formula	symmetry	functional	result
Ga₄BP₅	#82	HSE06	calculated E_gap 2.1 eV
SiSn	#38	MS1	density of states within about 0.2 eV of the Fermi energy 0.029 states/eV per atom
SrP₃	#12	MACE-MPA-0 (machine-learned potential)	lowest zone-center optical phonon frequency (negative if imaginary) 71.23 cm^-1
Ti2SiC	P4/mmm	MS-B86bl	atomic volume 13 A^3/atom